DFT results

formula, case, functional, Si–I distance (bond broken in the reaction) [Å], Mayer bond order (MBO) of the Si–I bond cleaved during the reaction, Al–C distance (bond broken in the reaction) [Å], Mayer bond order (MBO) of the Al–C bond cleaved during the reaction, separation of the silicon and carbon atoms between which the reaction forms a bond [Å], Mayer bond order for the silicon–carbon bond established in the course of the reaction
pre-reaction complex of the gas-phase ligand exchange SiH2I2 + Al(C2H5)3 → SiH2ICH2CH3 + Al(C2H5)2I, spin multiplicity 1, ωB97X-D3(BJ), 2.43, 1.08, 1.97, 1.02, 3.71, 0.00